Computed values

r2SCAN ΔSCF on r2SCAN+rVV10 geometries gives a surface Cu atom (bonded to 9 Cu, and to N of the adsorbate; 0.2 Å above the adsorbate-free surface's top heavy atom) beside intact adsorbed HNEtMe on clean (111) surface of copper (coverage 1.14 per nm²) (remark: its lab check passed, but had no case like this) a binding energy of the Cu 2p3/2 photoemission line (zero at the Fermi level, calibrated using one measured line) of 932.48 eV, an EB(Cu 2p3/2) − EB(substrate Cu 2p3/2) of -0.32 eV, a Cu 2p3/2 initial-state shift vs. the substrate line of -0.25 eV and a final-state contribution to the Cu 2p3/2 core-level shift relative to the substrate peak of -0.07 eV.
LAK with a full core hole on r2SCAN geometries gives an O atom (neighbours Ga at 1.86 Å (which has 4 O), Ga at 1.91 Å (4 O), In at 2.10 Å (5 O); 1.48 Å from the defect) at an O vacancy (charge +2; the missing O was bonded to 1 In and 2 Ga; nearest metals Ga at 1.9 Å, In at 2.0 Å, Ga at 2.2 Å, In at 2.9 Å and Ga at 3.6 Å) in amorphous In-Ga-Zn oxide (In:Ga:Zn = 2:3:1) (1 eV broadening, energy scale calibrated to ZnO's measured peak) (remark: such values missed their lab check; a learned potential made the glass; includes a lasting rearrangement of the glass) an onset energy of the oxygen K-edge NEXAFS spectrum at the 0.25 Mb level of 532.37 eV, an O K-edge XAS intensity-weighted average energy (IWAE, 528–548 eV) of 538.64 eV, an O K-edge XANES peak energy (peak 1 of 4) of 533.6 eV, an O K-edge absorption peak energy (2nd of 4 peaks) of 535.7 eV, an O K-edge photoabsorption peak location (no. 3 of 4) of 540.6 eV and an O K-edge XAS peak position (4th of 4 peaks) of 546.1 eV.
r²SCAN predicts that NbSi2 (P6222, no. 180) (C40 structure, in tension along [10-10], other stresses relaxed) has an ε_trans (⊥ load, ⊥ [-12-10]) at ε_axial = +1% of -0.2 %, an ε_trans (⊥ load, ⊥ [-12-10]) at ε_axial = +2.5% of -0.4 %, an ε_trans (⊥ load, ⊥ [-12-10]) at ε_axial = +5% of -0.7 %, an ε_trans (⊥ load, ⊥ [-12-10]) at ε_axial = +7.5% of -1.0 %, an ε_trans (⊥ load, ⊥ [-12-10]) at ε_axial = +10% of -1.3 % and an ε_trans (⊥ load, ⊥ [-12-10]) at ε_axial = +12.5% of -1.7 %.
LAK on r2SCAN geometries gives an O atom (bonded to 3 Ga at 1.88 to 1.90 Å) in amorphous phase of In-Ga-Zn-O with 1:4:1 cation stoichiometry (defect-free, quenched sample 6) (remark: such values missed their lab check; a learned potential made the glass) an electric quadrupole coupling constant C_Q of the O-17 nucleus of 5.76 MHz.
HSE06-D3(BJ)//r2SCAN+rVV10 gives the etch step (*Ge)GeH2Cl → *GeCl + GeH2(g) (GeH2 leaving) on (111)-oriented germanium in which every top surface atom carries one H atom (1.25 nm² cell) (remark: its k-points omit Γ, so the gap may be too wide) a calculated pre-reaction bandgap of the thin slab with surface states of 1.82 eV, a vacuum-aligned HOMO level of the starting slab of -5.11 eV, a vacuum-referenced lowest unoccupied eigenvalue of the slab prior to the step of -3.29 eV, a calculated electronic gap of the thin product slab (surface states included, no gas-phase products present) of 1.82 eV, a position of the slab's highest occupied electronic level after the step and loss of any gaseous product (vacuum level set to zero) of -5.18 eV and a vacuum-referenced energy of the slab's lowest unoccupied state after reaction and desorption of any volatile product of -3.36 eV.
HSE predicts that C on O's site next to W on Hf's site in monoclinic HfO2 (P21/c) (charge +1, spin 1/2, on the O site with 4 Hf at a mean 2.20 Å, about C1 symmetry, nucleus: C with 1 W at 1.91 Å and 3 Hf at 2.33 to 2.44 Å, part of the defect and with the most spin) (remark: this charge is never the stable one) has an A_iso(¹³C) of 38.3 MHz, a ¹³C anisotropic hyperfine parameter b (A∥ = a + 2b) of 55.7 MHz, a net unpaired spin inside the atomic Voronoi polyhedron of 0.686 electrons, a net s-electron spin within the atom's projector augmented-wave sphere of 0.017 electrons and a p-orbital spin population in the atom's PAW sphere of 0.344 electrons.
r2SCAN on r2SCAN+rVV10 geometries predicts that a free-standing (0001) film of 6 cation layers cut from wurtzite (P63mc) ZnO (bare) (remark: not checked against measurements; the relaxation didn't fully converge; unsure, as the film's gap is nearly or fully closed in r2SCAN+rVV10; it may have no barrier to the lower form; only metastable) has an electron potential energy in vacuum outside the positive polar surface minus that outside the negative one of -3.90 eV.
DFT-LDA predicts that polar orthorhombic (Pca21) Hf0.5Zr0.5O2 with Mg on 6.25% of the cation sites and compensating vacancies on 3.12% of the O sites (clamped to the polar phase's (111) plane at -2% biaxial strain, in its own lowest orientation, one quasi-random Hf15Zr15Mg2O62 cell) (remark: not checked against measurements) has a total energy relative to the ferroelectric orthorhombic (Pca2_1) film of 0.0 meV per formula unit.
DFT-LDA predicts that a parallel bilayer of GaSe-type InTe sliding from AbbA BccB to AbbA CaaC stacking (sites lettered from the bottom, anions in capitals) (remark: not checked against measurements) has a C11 (2D, monolayer) of 48.5 N/m and a C12 (2D, monolayer) of 13.1 N/m.
DD-RSH-CAM gives Rh(Sb) in BiSbTe3 (P2/m, no. 10) (an ordered alloy) (remark: this method missed its lab check) a stable dopant charge state q (the only one) of 0.00 e.
TASK on r2SCAN+rVV10 geometries predicts that a short-circuited W(110)/ZrO2(001)/W(110) capacitor with a polar Pca2_1 film (8 cation planes thick, bcc W strained to fit the film, abrupt single-domain model, polarization counted from cubic fluorite, with 1 O removed for each outermost cation at its top interface, polarized toward the top interface) (remark: not checked against measurements) has an out-of-plane electric field in the film (negative when opposite to the polarization) of -6.0 MV/cm.
r2SCAN+rVV10 predicts that BF3 adsorbed on the bare (111) facet of Pd (coverage 0.95 per nm², intact) has a deformation energy of the substrate of 0.00 eV, an adsorbate distortion energy of 0.01 eV, an E_int between the deformed adsorbate and surface of -0.38 eV, a nonlocal vdW term of the adsorption energy of -0.21 eV, a change in zero-point energy upon adsorption of 0.00 eV and a highest harmonic ν̃ of the adsorbate of 1420 cm^-1.
r²SCAN gives an O atom (bonded to 2 In and 2 Zn; 3.88 Å from the defect) at an O vacancy holding one H (charge -1; as H on metal; the missing O was bonded to 2 In and 2 Zn; nearest metals In at 1.6 Å, In at 2.0 Å, Zn at 2.1 Å, Zn at 3.2 Å and Zn at 3.5 Å) in amorphous In-Ga-Zn oxide (In:Ga:Zn = 5:1:3) (remark: not checked against measurements; a learned potential made the glass; metals trap two of the electrons, and in HSE06 such forms are almost never as stable as charge +1; without the cell's charged background, about 0.2 eV higher per unit of positive charge; with the core hole its sign may differ) an O 1s binding energy shift in the initial-state approximation, relative to the O mean in the pristine film of -0.22 eV and a defect-induced initial-state shift in the O 1s binding energy of the same atom of 0.06 eV.
LAK on r2SCAN geometries predicts that an O atom (bonded to 4 In; 3.96 Å from the defect) at an O vacancy holding two H (charge +2; as one H on metal and a hydroxyl; the missing O was bonded to 3 In; nearest metals In at 2.2 Å, In at 2.3 Å, In at 2.4 Å, In at 3.2 Å and In at 3.2 Å) in amorphous In2O3 (remark: such values missed their lab check; a learned potential made the glass) has an electric quadrupole coupling constant C_Q of the O-17 nucleus of -1.47 MHz.
ωB97M-V/SMD//B3LYP-D4 with no outer waters gives the [Ir(C2H3O2)(H2O)5]²⁺ complex in water (octahedral, singlet, ligand bound by 1 carboxyl O; ligand, in any protonation state: acetate) a Wiberg bond index between Ir and the carboxyl O of the ligand of 0.47, an Ir–Ow Wiberg bond index (min) of 0.33 and a largest Wiberg index between iridium and any aqua ligand of 0.43.
r²SCAN predicts that an In atom (bonded to 5 O; 2.01 Å from the defect) at an O vacancy with one H 4.0 Å away (charge -1; as H on metal; the missing O was bonded to 4 In; the metals nearest to the vacant site are In at 1.7 Å, In at 1.9 Å, In at 2.0 Å, Zn at 3.7 Å and Ga at 3.8 Å) in amorphous In-Ga-Zn oxide (In:Ga:Zn = 4:1:1) (remark: not checked against measurements; a learned potential made the glass; metals trap two of the electrons, and in HSE06 such forms are almost never as stable as charge +1; without the cell's charged background, about 0.2 eV higher per unit of positive charge; with the core hole its sign may differ) has an In 1s binding energy shift in the initial-state approximation, relative to the In mean in the pristine film of -0.14 eV and a defect-induced initial-state shift in the In 1s binding energy of the same atom of 0.29 eV.